Relaxed structures from a DFT study of Te on As's site at the As core of the Frank partial of vacancy type in GaAs (F-43m)

They can include metastable forms and reference structures, such as a clean host or a free molecule. Learned potentials proposed many of the starting structures, and made any amorphous part.

The defect in the dipole's cell (As307Ga308Te, charge +1), relaxed in r2SCAN:
616
Lattice="21.3215 -21.2769 -1.8854 20.0624 21.2769 1.9412 0 0 16.0337" pbc="T T T"
As 23.966 -11.874 0.05
Ga 26.283 -11.038 0.028
As 26.29 -8.581 0.032
Ga 28.536 -7.614 0.007
As 33.066 -7.452 0.032
Ga 7.867 -6.642 0.043
As 28.512 -5.206 0.022
Ga 24.01 -4.544 0.041
As 7.915 -4.171 0.032
Ga 30.555 -3.88 0.035
As 35.28 -3.735 0.05
Ga 10.278 -3.624 -0.031
Ga 3.353 -2.955 0.03
As 24.105 -2.11 0.039
Ga 29.545 -1.697 0.037
Ga 26.368 -1.225 0.022
As 3.495 -0.47 0.043
As 37.71 -0.356 0.049
As 19.104 -18.344 0.091
Ga 21.49 -17.58 0.094
As 21.58 -15.117 0.072
Ga 23.935 -14.336 0.06
Ga 16.945 -14.103 0.077
As 17 -11.638 0.07
Ga 19.345 -10.951 0.065
Ga 12.431 -10.406 0.077
As 19.379 -8.501 0.062
As 12.446 -7.951 0.089
Ga 21.7 -7.756 0.052
Ga 14.814 -7.396 0.059
Ga 35.272 -6.26 0.051
As 21.71 -5.31 0.052
As 14.848 -4.963 0.06
Ga 17.195 -4.341 0.064
Ga 37.638 -2.851 0.055
As 17.253 -1.922 0.081
Ga 19.565 -1.178 0.067
Ga 12.698 -0.603 0.086
Ga 14.946 2.1 0.209
As 12.591 1.738 0.853
Ga 9.456 7.578 1.782
Ga 13.875 5.315 1.947
As 7.35 6.189 1.937
As 14.08 7.693 1.911
Ga 16.344 8.593 1.946
As 9.526 10.033 1.874
As 16.306 11.031 1.948
Ga 11.677 11.339 1.911
Ga 27.45 -14.284 2.035
As 27.469 -11.785 2.04
Ga 29.679 -10.62 2.014
As 29.759 -8.158 2.031
Ga 25.149 -7.766 2.039
Ga 31.89 -6.781 2.04
As 25.152 -5.316 2.041
Ga 27.411 -4.386 2.026
As 31.888 -4.273 2.04
As 4.506 -3.832 2.032
Ga 6.894 -3.167 2.033
Ga 34.055 -2.934 2.047
As 27.729 -1.956 2.03
Ga 23 -1.251 2.048
As 7.173 -0.651 2.023
As 34.066 -0.307 2.04
Ga 4.81 0.318 2.021
Ga 31.875 0.994 2.029
As 22.994 1.178 2.043
Ga 25.303 1.954 2.032
As 4.965 2.82 2.011
As 32.157 3.476 2.021
Ga 7.367 3.615 2.018
Ga 34.542 4.03 2.023
As 25.307 4.361 2.022
As 18.576 4.516 2.01
Ga 27.652 4.928 2.019
Ga 20.865 5.309 2.012
As 34.651 6.517 2.013
As 27.727 7.361 2.004
As 20.853 7.748 1.99
Ga 30.106 7.864 2.007
Ga 23.17 8.486 1.995
As 30.125 10.321 1.999
As 23.191 10.928 1.981
Ga 25.532 11.607 1.988
Ga 18.615 11.872 1.961
As 25.564 14.054 1.978
As 18.637 14.325 1.954
Ga 20.978 15.107 1.965
As 21.044 17.566 1.958
As 22.678 -18.407 2.102
Ga 17.936 -17.492 2.094
As 25.113 -15.146 2.067
As 18.061 -15.013 2.081
Ga 20.421 -14.278 2.078
As 20.478 -11.815 2.068
As 13.547 -11.337 2.071
Ga 22.812 -11.045 2.056
Ga 15.899 -10.719 2.074
As 22.84 -8.587 2.053
As 15.923 -8.268 2.074
As 8.959 -7.568 2.055
Ga 18.27 -7.627 2.067
Ga 11.309 -6.969 2.064
As 18.297 -5.19 2.071
As 11.323 -4.483 2.07
Ga 20.61 -4.458 2.059
Ga 13.732 -4.123 2.064
As 20.693 -2.02 2.06
As 13.705 -1.725 2.069
Ga 16.089 -1.104 2.07
Ga 38.95 0.454 2.051
As 16.265 1.294 2.074
Ga 18.535 2.081 2.069
As 11.523 4.746 2.517
As 12.707 1.472 3.374
As 10.829 6.885 3.662
Ga 12.871 8.281 3.9
As 12.886 10.713 3.923
As 15.147 14.249 3.943
As 17.502 17.598 3.948
As 19.968 20.876 3.949
Ga 26.27 -11.037 4.045
As 26.28 -8.579 4.046
As 12.449 -7.939 4.045
Ga 28.511 -7.581 4.027
As 33.072 -7.466 4.041
As 28.499 -5.183 4.038
Ga 24.014 -4.547 4.048
Ga 30.553 -3.878 4.041
As 35.28 -3.736 4.049
Ga 3.353 -2.958 4.029
Ga 29.544 -1.696 4.015
Ga 26.371 -1.23 4.044
As 3.501 -0.475 4.001
Ga 1.161 0.397 3.996
As 30.536 0.5 4.038
Ga 35.359 0.515 4.036
As 26.401 1.151 4.045
Ga 15.014 1.905 4.04
Ga 21.874 2.019 4.049
As 8.551 2.616 4.046
As 35.617 3.046 4.032
Ga 3.744 3.654 3.996
As 28.739 4.118 4.043
As 21.925 4.453 4.036
Ga 31.126 4.479 4.037
Ga 24.233 5.195 4.042
Ga 17.655 5.429 4.039
As 31.212 6.937 4.017
Ga 33.576 7.479 4.019
As 24.276 7.625 4.001
As 17.455 7.83 3.987
Ga 26.617 8.278 3.987
Ga 19.765 8.615 3.998
As 26.644 10.711 3.986
As 19.758 11.054 3.975
Ga 29.019 11.249 4
Ga 15.127 11.774 3.951
Ga 22.087 11.808 3.983
As 22.124 14.261 3.972
Ga 24.478 14.973 3.983
Ga 17.466 15.13 3.956
Ga 19.871 18.4 3.958
As 19.106 -18.345 4.102
Ga 21.491 -17.583 4.107
As 21.578 -15.12 4.085
Ga 23.932 -14.34 4.075
Ga 16.943 -14.108 4.082
As 23.958 -11.876 4.063
As 17 -11.643 4.075
Ga 19.346 -10.953 4.072
Ga 12.438 -10.394 4.06
As 19.38 -8.502 4.069
Ga 21.702 -7.757 4.059
Ga 14.813 -7.374 4.084
Ga 7.858 -6.64 4.059
Ga 35.273 -6.262 4.057
As 21.713 -5.312 4.061
As 14.838 -4.935 4.093
Ga 17.19 -4.333 4.076
As 7.897 -4.167 4.063
Ga 37.637 -2.85 4.063
As 24.107 -2.112 4.053
As 17.248 -1.912 4.066
Ga 19.564 -1.178 4.056
Ga 12.691 -0.818 4.133
As 37.708 -0.354 4.053
Ga 8.245 0.11 4.148
As 19.574 1.256 4.092
Te 15.183 4.517 4.082
Ga 10.265 -3.655 4.178
Ga 11.02 3.098 4.256
As 10.342 -1.236 4.821
Ga 28.615 1.828 4.8
Ga 9.542 7.335 5.797
As 9.593 9.88 5.832
As 7.339 6.15 5.901
As 13.977 7.558 5.948
Ga 11.678 11.317 5.925
Ga 27.484 -14.307 6.049
As 27.484 -11.802 6.036
Ga 29.709 -10.664 5.959
As 29.771 -8.187 6.003
Ga 31.888 -6.779 6.037
Ga 27.409 -4.377 6.046
As 31.888 -4.268 6.045
As 4.468 -3.849 6.042
As 27.747 -1.95 6.045
As 34.126 -0.337 6.048
Ga 4.663 0.339 6.031
Ga 31.935 0.872 6.039
Ga 25.228 1.914 6.04
As 4.949 2.822 5.999
As 32.154 3.412 6.03
Ga 7.368 3.605 6.019
Ga 34.527 4.021 6.034
As 25.348 4.342 6.029
Ga 27.678 5.063 6.025
As 34.649 6.509 6.026
As 27.713 7.46 6.012
As 20.865 7.74 6
Ga 30.109 7.884 6.015
Ga 16.254 8.524 5.997
Ga 23.18 8.486 6.004
As 30.133 10.337 6.007
As 23.192 10.926 5.99
As 16.281 10.984 5.962
Ga 25.537 11.586 5.997
Ga 18.594 11.849 5.977
As 25.562 14.039 5.99
As 18.626 14.309 5.964
Ga 20.971 15.098 5.973
As 21.042 17.56 5.963
As 22.689 -18.406 6.114
Ga 17.934 -17.491 6.102
As 25.131 -15.147 6.075
As 18.058 -15.011 6.09
Ga 20.416 -14.277 6.086
As 20.475 -11.814 6.077
As 13.537 -11.317 6.078
Ga 22.808 -11.042 6.067
Ga 15.897 -10.732 6.079
As 22.839 -8.584 6.064
As 15.924 -8.287 6.076
Ga 25.146 -7.761 6.051
As 8.973 -7.574 6.061
Ga 18.268 -7.632 6.074
Ga 11.359 -7.097 6.078
As 25.152 -5.311 6.054
As 18.292 -5.197 6.077
As 11.41 -4.668 6.086
Ga 20.606 -4.464 6.066
Ga 13.745 -4.019 6.101
Ga 6.835 -3.169 6.064
Ga 34.07 -2.95 6.054
As 20.665 -2.029 6.068
As 13.855 -1.572 6.144
Ga 22.977 -1.262 6.055
Ga 16.209 -1.062 6.098
As 6.923 -0.636 6.084
Ga 38.958 0.452 6.059
As 22.948 1.166 6.052
Ga 18.404 2.099 6.074
As 18.542 4.53 6.096
Ga 20.846 5.298 6.053
As 16.069 1.348 6.163
Ga 13.774 5.145 6.246
As 12.079 3.415 6.408
As 10.38 -1.193 7.346
Ga 28.616 1.83 7.273
As 10.697 6.862 7.848
As 12.866 10.679 7.94
Ga 26.282 -11.038 8.045
As 26.289 -8.581 8.049
Ga 28.535 -7.613 8.023
As 33.065 -7.449 8.05
As 28.512 -5.205 8.038
As 7.914 -4.172 8.049
Ga 30.555 -3.88 8.05
Ga 10.278 -3.625 7.988
Ga 3.352 -2.956 8.047
Ga 26.368 -1.225 8.038
Ga 8.33 0.201 7.966
Ga 1.158 0.398 8.035
As 30.534 0.501 8.038
As 26.402 1.155 8.034
As 35.617 3.043 8.038
Ga 3.764 3.654 8.005
As 28.738 4.124 8.012
Ga 31.127 4.48 8.018
Ga 24.242 5.194 8.019
As 31.212 6.939 8.018
Ga 33.572 7.494 8.024
As 24.274 7.623 8.014
As 17.452 7.789 7.989
Ga 12.811 8.226 7.955
Ga 26.615 8.275 8.034
Ga 19.752 8.591 7.994
As 26.641 10.707 8.013
As 19.751 11.035 7.982
Ga 29.013 11.247 8.01
Ga 15.109 11.763 7.96
Ga 22.078 11.796 7.991
As 15.141 14.246 7.952
As 22.111 14.249 7.981
Ga 24.461 14.959 7.988
Ga 17.463 15.13 7.964
As 17.504 17.6 7.956
Ga 19.877 18.403 7.965
As 19.993 20.88 7.956
As 19.104 -18.344 8.107
Ga 21.489 -17.58 8.11
As 21.579 -15.117 8.089
Ga 23.934 -14.336 8.076
Ga 16.945 -14.103 8.093
As 23.965 -11.874 8.066
As 17 -11.638 8.087
Ga 19.345 -10.951 8.081
Ga 12.431 -10.406 8.095
As 19.379 -8.501 8.079
As 12.446 -7.951 8.107
Ga 21.7 -7.756 8.069
Ga 14.814 -7.395 8.076
Ga 7.866 -6.642 8.06
Ga 35.271 -6.258 8.068
As 21.71 -5.31 8.07
As 14.848 -4.963 8.078
Ga 24.01 -4.544 8.058
Ga 17.195 -4.34 8.086
As 35.279 -3.734 8.066
Ga 37.638 -2.851 8.072
As 24.105 -2.11 8.056
As 17.253 -1.921 8.114
Ga 29.545 -1.697 8.052
Ga 19.565 -1.177 8.085
Ga 12.699 -0.608 8.116
As 3.495 -0.471 8.059
As 37.71 -0.355 8.066
Ga 35.36 0.513 8.061
As 19.571 1.257 8.055
Ga 21.871 2.014 8.056
As 8.569 2.822 8.051
As 21.94 4.449 8.05
Ga 17.393 5.366 8.088
Ga 10.693 4.351 8.182
As 15.121 4.512 8.154
Ga 14.938 2.106 8.252
As 12.59 1.724 8.906
Ga 9.461 7.573 9.807
As 14.09 7.658 9.943
As 9.528 10.031 9.893
Ga 11.676 11.344 9.934
Ga 29.678 -10.618 10.03
As 29.758 -8.156 10.047
Ga 27.411 -4.386 10.042
As 4.504 -3.834 10.049
As 27.73 -1.955 10.046
As 7.169 -0.654 10.041
Ga 4.809 0.317 10.038
Ga 31.875 0.994 10.046
Ga 25.301 1.953 10.049
As 4.962 2.819 10.029
As 32.158 3.476 10.037
Ga 7.362 3.611 10.04
Ga 34.542 4.03 10.04
As 25.309 4.36 10.042
Ga 27.653 4.928 10.038
Ga 20.832 5.307 10.044
As 7.352 6.187 9.956
As 34.651 6.517 10.029
As 27.727 7.361 10.022
As 20.849 7.745 10.011
Ga 30.106 7.864 10.024
Ga 23.165 8.483 10.014
Ga 16.333 8.592 9.985
As 30.125 10.321 10.016
As 23.189 10.925 9.999
As 16.306 11.03 9.967
Ga 25.53 11.606 10.005
Ga 18.614 11.87 9.982
As 25.563 14.053 9.995
As 18.637 14.324 9.972
Ga 20.977 15.106 9.983
As 21.044 17.565 9.975
As 22.675 -18.407 10.119
Ga 17.936 -17.492 10.111
As 25.112 -15.146 10.083
As 18.061 -15.013 10.097
Ga 20.421 -14.278 10.094
Ga 27.449 -14.285 10.051
As 20.478 -11.815 10.084
As 27.468 -11.784 10.056
As 13.547 -11.337 10.088
Ga 22.812 -11.045 10.073
Ga 15.899 -10.719 10.09
As 22.84 -8.587 10.07
As 15.923 -8.268 10.091
Ga 25.149 -7.766 10.056
As 8.959 -7.568 10.072
Ga 18.27 -7.628 10.085
Ga 11.309 -6.968 10.081
Ga 31.888 -6.775 10.056
As 25.152 -5.315 10.058
As 18.298 -5.191 10.09
As 11.324 -4.484 10.088
Ga 20.61 -4.456 10.077
As 31.887 -4.268 10.056
Ga 13.733 -4.123 10.084
Ga 6.892 -3.169 10.051
Ga 34.055 -2.932 10.063
As 20.693 -2.018 10.079
As 13.707 -1.727 10.093
Ga 23 -1.25 10.065
Ga 16.084 -1.085 10.1
As 34.066 -0.306 10.057
Ga 38.95 0.454 10.068
As 22.992 1.178 10.062
As 16.259 1.309 10.112
Ga 18.525 2.093 10.079
As 18.542 4.523 10.06
Ga 13.986 5.267 10.166
As 11.564 4.746 10.563
As 12.742 1.493 11.413
As 10.842 6.887 11.681
Ga 12.889 8.286 11.922
As 12.887 10.717 11.94
Ga 28.511 -7.58 12.043
Ga 3.352 -2.959 12.045
Ga 29.544 -1.695 12.033
As 3.5 -0.476 12.018
Ga 1.16 0.397 12.013
Ga 15.041 2.106 12.045
As 35.617 3.046 12.049
Ga 3.741 3.654 12.013
As 31.212 6.937 12.034
Ga 33.576 7.479 12.036
As 24.275 7.624 12.018
As 17.441 7.783 12.003
Ga 26.616 8.277 12.004
Ga 19.738 8.591 12.014
As 26.643 10.711 12.003
As 19.75 11.037 11.992
Ga 29.018 11.249 12.017
Ga 15.127 11.778 11.969
Ga 22.078 11.8 12
As 15.147 14.253 11.96
As 22.12 14.255 11.989
Ga 24.474 14.969 12
Ga 17.466 15.131 11.973
As 17.502 17.599 11.965
Ga 19.871 18.4 11.974
As 19.968 20.876 11.965
As 19.105 -18.345 12.119
Ga 21.49 -17.583 12.124
As 21.577 -15.12 12.102
Ga 23.931 -14.34 12.091
Ga 16.943 -14.108 12.099
As 23.958 -11.876 12.08
As 17.001 -11.643 12.092
Ga 19.346 -10.954 12.089
Ga 26.269 -11.037 12.061
Ga 12.438 -10.394 12.077
As 26.28 -8.579 12.063
As 19.381 -8.504 12.086
As 12.449 -7.939 12.062
Ga 21.703 -7.757 12.076
As 33.07 -7.46 12.056
Ga 14.814 -7.375 12.101
Ga 7.858 -6.638 12.076
Ga 35.273 -6.26 12.073
As 21.714 -5.311 12.078
As 28.499 -5.183 12.054
As 14.84 -4.937 12.111
Ga 24.015 -4.547 12.065
Ga 17.19 -4.331 12.093
As 7.899 -4.165 12.08
Ga 30.553 -3.877 12.059
As 35.279 -3.735 12.066
Ga 37.637 -2.849 12.079
As 24.107 -2.113 12.07
As 17.25 -1.911 12.083
Ga 19.562 -1.169 12.073
Ga 26.372 -1.231 12.061
As 37.709 -0.354 12.07
As 30.536 0.5 12.055
Ga 35.359 0.515 12.053
As 26.4 1.15 12.062
As 19.563 1.263 12.108
Ga 21.864 2.018 12.066
As 8.547 2.612 12.063
As 28.741 4.117 12.059
As 15.177 4.5 12.105
As 21.919 4.453 12.053
Ga 31.128 4.479 12.054
Ga 24.227 5.195 12.059
Ga 17.436 5.352 12.062
Ga 10.267 -3.647 12.193
Ga 12.704 -0.798 12.151
Ga 8.244 0.109 12.165
Ga 11.018 3.085 12.268
As 10.349 -1.226 12.832
Ga 28.615 1.828 12.816
Ga 9.543 7.337 13.799
As 9.592 9.883 13.846
As 7.339 6.15 13.916
Ga 11.675 11.324 13.935
Ga 29.709 -10.662 13.972
As 29.771 -8.186 14.02
Ga 4.662 0.339 14.047
As 4.945 2.822 14.015
As 32.155 3.411 14.047
Ga 7.362 3.604 14.029
As 25.35 4.342 14.041
Ga 27.679 5.063 14.04
As 34.649 6.508 14.043
As 13.989 7.526 13.953
As 27.713 7.459 14.028
As 20.862 7.737 14.013
Ga 30.109 7.884 14.032
Ga 16.245 8.523 13.99
Ga 23.175 8.484 14.019
As 30.133 10.336 14.024
As 23.19 10.925 14.006
As 16.281 10.983 13.977
Ga 25.535 11.586 14.013
Ga 18.592 11.847 13.99
As 25.562 14.039 14.007
As 18.626 14.308 13.98
Ga 20.97 15.097 13.989
As 21.042 17.559 13.979
As 22.689 -18.406 14.132
Ga 17.934 -17.491 14.119
As 25.131 -15.147 14.092
As 18.058 -15.011 14.107
Ga 20.417 -14.277 14.103
Ga 27.483 -14.306 14.062
As 20.475 -11.814 14.094
As 27.484 -11.801 14.052
As 13.537 -11.317 14.094
Ga 22.808 -11.042 14.084
Ga 15.897 -10.733 14.096
As 22.839 -8.584 14.081
As 15.925 -8.288 14.093
Ga 25.147 -7.761 14.068
As 8.973 -7.574 14.078
Ga 18.269 -7.633 14.091
Ga 11.358 -7.096 14.094
Ga 31.888 -6.779 14.055
As 25.152 -5.311 14.071
As 18.294 -5.198 14.092
As 11.41 -4.667 14.101
Ga 20.606 -4.463 14.082
Ga 27.41 -4.378 14.063
As 31.888 -4.267 14.063
Ga 13.745 -4.019 14.117
As 4.468 -3.849 14.059
Ga 6.835 -3.17 14.081
Ga 34.07 -2.949 14.071
As 20.664 -2.027 14.083
As 27.747 -1.95 14.063
Ga 22.976 -1.261 14.071
Ga 16.205 -1.043 14.102
As 6.921 -0.637 14.1
As 34.126 -0.337 14.066
Ga 38.958 0.452 14.076
Ga 31.935 0.872 14.056
As 22.946 1.166 14.067
As 16.06 1.362 14.149
Ga 25.226 1.913 14.056
Ga 18.391 2.107 14.096
Ga 34.527 4.02 14.051
As 18.515 4.534 14.084
Ga 13.89 5.079 14.07
Ga 20.817 5.296 14.056
As 13.857 -1.573 14.156
As 12.101 3.438 14.402
Ga 28.615 1.83 15.289
As 10.379 -1.192 15.358
As 10.691 6.873 15.856
Ga 12.812 8.228 15.933
As 12.864 10.681 15.945
Ga 8.332 0.202 15.978
Ga 3.764 3.654 16.022
As 28.738 4.124 16.029
As 21.941 4.448 16.045
Ga 31.127 4.48 16.035
Ga 24.243 5.194 16.028
As 31.212 6.939 16.035
Ga 33.572 7.494 16.041
As 24.275 7.623 16.028
As 17.453 7.79 15.989
Ga 26.615 8.275 16.049
Ga 19.753 8.592 16.006
As 26.641 10.708 16.029
As 19.751 11.036 15.996
Ga 29.013 11.247 16.027
Ga 15.108 11.764 15.97
Ga 22.078 11.796 16.006
As 15.14 14.247 15.967
As 22.111 14.249 15.997
Ga 24.461 14.959 16.004
Ga 17.462 15.13 15.979
As 17.503 17.6 15.972
Ga 19.877 18.403 15.982
As 19.993 20.88 15.973
Ga 1.158 0.398 16.052
As 30.534 0.5 16.055
Ga 35.359 0.513 16.078
As 26.401 1.155 16.05
As 19.57 1.256 16.069
Ga 21.871 2.014 16.073
As 8.569 2.826 16.058
As 35.616 3.043 16.056
Ga 10.684 4.364 16.145
As 15.129 4.505 16.094
Ga 17.398 5.368 16.084
